First-principles data

According to ωB97M-V//ωB97X-D3(BJ), the gas-phase dissociation WOCl4(PMe3)⁺ (in loosely held pieces) → WCl4(PMe3) + O⁺ (remark: not checked against measurements) has a dissociation energy at 0 K of 10.60 eV.